Formula, Space group, System, Functional, Remark, Formation energy with Fermi level at valence band top (charge +1) [eV], Formation energy with Fermi level at valence band top (charge 0) [eV]
NbO2, I41/a, "F on O's site, site 16f at 0.1 0.4 0.01, in the growth that favours it most", r2SCAN with HSE06 band edges, further charges may be stable, -0.64, 0.62